- Co$_{7}$Ge$_{2}$ in C2/m, (001) facet: r2SCAN E$_{vac}$ − E$_{F}$ 4.66 eV
- NiCu$_{2}$Au$_{5}$ in Pbam, (041) facet, spin-restricted: r2SCAN E$_{vac}$ − E$_{F}$ 5.07 eV
- SrCa$_{2}$CuZn$_{2}$Si$_{3}$ in Cmcm, (302) facet: LDA E$_{vac}$ − E$_{F}$ 3.94 eV
- Pt$_{2}$Cu$_{3}$Bi$_{2}$Sb$_{4}$ in P$\bar{3}$m1, (0001) facet: r²SCAN+D4 E$_{vac}$ − E$_{F}$ 4.01 eV
- CaNi$_{2}$Zn$_{3}$ in P6/mmm, (11$\bar{2}$1) facet, spin-restricted: r2SCAN E$_{vac}$ − E$_{F}$ 3.72 eV
- TaGeSi in P4/nmm, (001) facet: r2SCAN E$_{vac}$ − E$_{F}$ 4.36 eV
- Pr$_{2}$PdSn$_{6}$ in Cmmm, (131) facet: r2SCAN E$_{vac}$ − E$_{F}$ 3.87 eV
- K$_{2}$TaWO$_{6}$ in Fm$\bar{3}$m, (210) facet: r2SCAN E$_{vac}$ − E$_{F}$ 2.97 eV
- BaPd5 in P6/mmm, (21-31) surface: r2SCAN E$_{vac}$ − E$_{F}$ 3.89 eV
- VPt$_{8}$ in I4/mmm, (411) facet: r2SCAN E$_{vac}$ − E$_{F}$ 5.37 eV
- TaNi$_{7}$P$_{2}$ in I4/mmm, (103) facet, spin-restricted: r2SCAN E$_{vac}$ − E$_{F}$ 4.50 eV
- Ti$_{5}$O$_{7}$ in C2/m, (010) facet: r2SCAN E$_{vac}$ − E$_{F}$ 2.62 eV
- MoS$_{3}$ in P2$_{1}$/m, (001) facet: r²SCAN+rVV10 E$_{vac}$ − E$_{F}$ 4.73 eV
- Zr$_{2}$Zn$_{3}$ in I4/mmm, (110) facet: r2SCAN E$_{vac}$ − E$_{F}$ 3.82 eV
- Sc7Hg4B12 in P-6m2, (0001) surface: r2SCAN E$_{vac}$ − E$_{F}$ 4.39 eV
- Re$_{5}$IrAl$_{7}$ in I4mm, (110) facet: PBEsol E$_{vac}$ − E$_{F}$ 4.61 eV
- CuSb in Pmma, (001) facet: r2SCAN E$_{vac}$ − E$_{F}$ 4.39 eV
- ZrPb in Cmcm, (111) facet: r2SCAN E$_{vac}$ − E$_{F}$ 3.91 eV
- MgPt in P4/mmm, (101) facet: r2SCAN E$_{vac}$ − E$_{F}$ 4.41 eV
- CoNi2Ga3Ge in R-3m, (0001) surface: r2SCAN E$_{vac}$ − E$_{F}$ 5.03 eV
- KZr$_{3}$C$_{2}$S$_{2}$ in R$\bar{3}$m, (0001) facet: r2SCAN E$_{vac}$ − E$_{F}$ 2.08 eV
- V$_{3}$Mn$_{5}$Si$_{16}$ in P2$_{1}$/m, (10$\bar{2}$) facet: r2SCAN E$_{vac}$ − E$_{F}$ 4.22 eV
- SrSc$_{3}$Mg$_{2}$ in P$\bar{6}$m2, (0001) facet: r²SCAN+rVV10 E$_{vac}$ − E$_{F}$ 2.71 eV
- Ni$_{5}$Ga$_{2}$Al in Cmmm, (221) facet, spin-restricted: r2SCAN E$_{vac}$ − E$_{F}$ 4.88 eV